Calculated properties

[r²SCAN] ScRhAs [P-62m]: average interband ε₂ between 800 and 2500 nm = 17
[r²SCAN] CaMgCu [Cmcm, orthorhombic]: resistivity–mean free path product along the worst axis = 15.8 ×10⁻¹⁶ Ω m²
[r²SCAN] Rh6Zn5Al [Cmmm, orthorhombic]: imaginary part of the interband dielectric function at 0.5 eV = 29, imaginary part of the interband dielectric function at 0.75 eV = 16, imaginary part of the interband dielectric function at 1 eV = 13, imaginary part of the interband dielectric function at 1.25 eV = 11, imaginary part of the interband dielectric function at 1.5 eV = 9.4, imaginary part of the interband dielectric function at 2 eV = 12
[r²SCAN] AgGa3Al2 [C2/m, monoclinic]: enthalpy of formation = 0.09 eV per atom
[r²SCAN] Sr6Zn2N [P21/c]: magnetic moment per atom = 0.00 μ_B/atom
[r2SCAN+rVV10] Tl5At2Br3 [C2/m, monoclinic]: calculated lowest direct bandgap = 1.98 eV, calculated E_gap with SO coupling = 1.46 eV, calculated spin-orbit-corrected direct band-gap energy = 1.48 eV
[r²SCAN] LaNi2RhGa4 [R-3m]: Ni quadrupolar coupling constant CQ (absolute value) = 4.51 MHz, highest NQR transition frequency for Ni = 2.25 MHz, electric field gradient (EFG) Vzz at rhodium nuclei = -0.72 ×10²¹ V/m², asymmetry parameter of the electric field gradient at Rh = 0.00
[r²SCAN] Sc3Co4P4 [Immm, orthorhombic]: second-order elastic constant C44 = 121 GPa, second-order elastic constant C55 = 120 GPa, second-order elastic constant C66 = 113 GPa
[r²SCAN] SrMnAsF [P4/nmm, tetragonal]: band gap pressure coefficient = -21.9 meV/GPa, calculated band-gap deformation potential dE_g/d ln V = 1.26 eV, calculated aV (lowest direct gap) = 1.20 eV, normalized volume derivative of the magnetic moment, (V/M)(dM/dV) = 0.32, K = 57.6 GPa
[r²SCAN] CeYS3 [Pnma, orthorhombic]: electron DOS effective mass = 0.64 mₑ, conduction band effective density of states Nc at 300 K = 1.3e+19 per cm³, energy difference from the first conduction band to the next with the same spin = 0.15 eV, separation between the spin-up and spin-down conduction band minima = 0.01 eV, hole effective mass mh* = 11 mₑ, m*_DOS,h = 5.0 mₑ
[r2SCAN + SOC] Fe2Pd2Pt5 [C2/m, monoclinic]: MAE/V = 0.78 MJ/m³, magnetic anisotropy ΔE = 0.32 meV per magnetic atom, μ₀H_K = 2.5 T, κ (magnetic hardness) = 1.25, theoretical maximum energy product = 126 kJ/m³, magnetic polarization J (spin only) = 0.80 T
[r²SCAN] Rb2Mg3F8 [C2/m, monoclinic]: band gap Eg neglecting spin-orbit coupling (r2SCAN) = 7.02 eV
[r2SCAN+rVV10] CeIBrF [R3m, rhombohedral]: average volume per atom = 28.4 Å3/atom
[r²SCAN] CsSbF4 (cesium tetrafluoroantimonate) [Pbam, orthorhombic]: electron DOS effective mass = 6.7 mₑ, conduction band effective density of states Nc at 300 K = 4.3e+20 per cm³, CB1–CB2 separation = 0.00 eV, hole effective mass mh* = 7.2 mₑ, m*_DOS,h = 11 mₑ, effective DOS Nv (T = 300 K) = 9.3e+20 per cm³
[r²SCAN] Ca3Mn4Si4 [I-43m]: enthalpy of formation = -0.39 eV per atom
[r²SCAN] Bi2HgNpO8 [Cmmm, orthorhombic]: optical reflectivity R at 450 nm = 25 %, optical reflectivity R at 550 nm = 22 %, optical reflectivity R at 633 nm = 17 %, optical reflectivity R at 650 nm = 19 %